{"compound": "pyrochlore Tm2Ti2O7", "system": "Ti_i defect", "method": "r2SCAN with HSE06 band edges", "emission bandwidth at room temperature for hole capture by a center of charge +3 [eV]": 0.65}